First-principles data

| compound | space group | case | measured | method | remark | result |
|---|---|---|---|---|---|---|
| Sn2As2Te5 | P-3m1 | As vacancy | - | HSE06 hybrid DFT | - | charge-state transition level (0/-1) referenced to the VBM 0.00 eV; charge-state transition level (0/-1) under the CBM 0.29 eV; charge-state transition level (-1/-2) referenced to the VBM 0.00 eV; charge-state transition level (-1/-2) under the CBM 0.29 eV; charge-state transition level (-2/-3) referenced to the VBM 0.00 eV; charge-state transition level (-2/-3) under the CBM 0.29 eV |
| gamma-germanium nitride | Fd-3m, #227 | nitrogen vacancy defect | - | r²SCAN with HSE06 band edges | - | charge-state transition level (0/-1) referenced to the VBM 3.02 eV; charge-state transition level (0/-1) under the CBM 0.42 eV |
| HfS2 | Fd-3m | Eu on Hf's site | - | r²SCAN with HSE06 band edges | further charges may be stable | charge-state transition level (0/-1) referenced to the VBM 0.38 eV; charge-state transition level (0/-1) under the CBM 1.05 eV; charge-state transition level (-1/-2) referenced to the VBM 1.30 eV; charge-state transition level (-1/-2) under the CBM 0.13 eV |
| Zn2Sn2As3P | C2 | Fe on Sn's site | - | HSE06 hybrid DFT | - | charge-state transition level (-1/-2) referenced to the VBM 0.85 eV; charge-state transition level (-1/-2) under the CBM 0.12 eV |
| Y3InO6 | R-3, #148 | native indium interstitial | - | HSE06 hybrid DFT | - | charge-state transition level (+3/+1) referenced to the VBM 3.33 eV; charge-state transition level (+3/+1) under the CBM 1.87 eV; charge-state transition level (+1/-1) referenced to the VBM 3.64 eV; charge-state transition level (+1/-1) under the CBM 1.56 eV; charge-state transition level (-1/-2) referenced to the VBM 4.20 eV; charge-state transition level (-1/-2) under the CBM 1.00 eV |
| Ruddlesden-Popper Ba2ZrO4 | I4/mmm, #139 | nitrogen at the oxygen position, 4c (0, 0.5, 0) | - | HSE06 hybrid DFT | - | charge-state transition level (+3/+2) referenced to the VBM 0.98 eV; charge-state transition level (+3/+2) under the CBM 3.62 eV; charge-state transition level (+2/+1) referenced to the VBM 1.56 eV; charge-state transition level (+2/+1) under the CBM 3.04 eV; charge-state transition level (+1/0) referenced to the VBM 1.64 eV; charge-state transition level (+1/0) under the CBM 2.96 eV |
| tetragonal bismuth oxychloride | P4/nmm, #129 | selenium at the chlorine position | - | r²SCAN+rVV10 with HSE06 band edges | - | charge-state transition level (0/-1) referenced to the VBM 1.39 eV; charge-state transition level (0/-1) under the CBM 2.19 eV |
| Ba2OTe | P4/nmm, #129 | tellurium antisite on the oxygen site | - | r²SCAN+rVV10 with HSE06 band edges | further charges may be stable | charge-state transition level (+2/0) referenced to the VBM 1.18 eV; charge-state transition level (+2/0) under the CBM 1.42 eV |
| diamond cubic Si | Fd-3m | Na on Si's site | Si (Fd-3m): defect level below the conduction band 0.0315 eV (for Na, donor, electrical) | r²SCAN with HSE06 band edges | - | charge-state transition level (+1/0) referenced to the VBM 0.48 eV; charge-state transition level (+1/0) under the CBM 0.67 eV; charge-state transition level (0/-1) referenced to the VBM 1.01 eV; charge-state transition level (0/-1) under the CBM 0.14 eV; charge-state transition level (-1/-2) referenced to the VBM 1.05 eV; charge-state transition level (-1/-2) under the CBM 0.10 eV |
| Ba2CaTe3 | P-3m1, #164 | fluorine at the tellurium position, 2d (1/3, 2/3, z) with z = 0.86 | - | HSE06 hybrid DFT | - | charge-state transition level (+1/0) referenced to the VBM 2.14 eV; charge-state transition level (+1/0) under the CBM 0.04 eV |
| cubic scandium oxide | Ia-3, #206 | silicon interstitial defect | - | HSE06 hybrid DFT | further charges may be stable | charge-state transition level (+4/+2) referenced to the VBM 3.72 eV; charge-state transition level (+4/+2) under the CBM 1.99 eV; charge-state transition level (+2/0) referenced to the VBM 4.57 eV; charge-state transition level (+2/0) under the CBM 1.15 eV; charge-state transition level (0/-2) referenced to the VBM 5.08 eV; charge-state transition level (0/-2) under the CBM 0.63 eV |
| ZrSiO4 | I41/amd | Al on Si's site next to P on Si's site | - | r2SCAN meta-GGA | - | charge-state transition level (+1/0) referenced to the VBM -0.12 eV; charge-state transition level (0/-2) referenced to the VBM 5.00 eV |
| zircon-type hafnium silicate | - | complex formed by a hafnium vacancy defect and a silicon antisite on the hafnium site | - | PBE0 | - | charge-state transition level (0/-1) referenced to the VBM 1.63 eV; charge-state transition level (-1/-2) referenced to the VBM 1.87 eV |
| Sr3In2P4 | Pnnm, #58 | vanadium at the indium position | - | r²SCAN+rVV10 with HSE06 band edges | - | charge-state transition level (+2/+1) referenced to the VBM 0.17 eV; charge-state transition level (+2/+1) under the CBM 1.16 eV; charge-state transition level (+1/0) referenced to the VBM 0.60 eV; charge-state transition level (+1/0) under the CBM 0.73 eV; charge-state transition level (0/-1) referenced to the VBM 1.32 eV; charge-state transition level (0/-1) under the CBM 0.01 eV |
| α-quartz SiO2 | P3221 | vacancy of O next to a vacancy of O | - | r2SCAN meta-GGA | v_O–v_O(+2) may not be converged | charge-state transition level (+2/0) referenced to the VBM 1.99 eV |
| monoclinic hafnium oxide | - | complex formed by strontium at the hafnium position and lanthanum at the hafnium position | - | r2SCAN meta-GGA | the host may rearrange around La_Hf–Sr_Hf(-1) | charge-state transition level (-1/-3) referenced to the VBM 0.82 eV |